crystal, space group, case, functional, surface formation energy [J/m^2]
Al3 Hf2 Ni1, R-3m, (10-11) surface, r2SCAN, 1.94
Bi1 Cu1 O1 Se1, P4/nmm, (101) surface, r2SCAN+rVV10, 0.69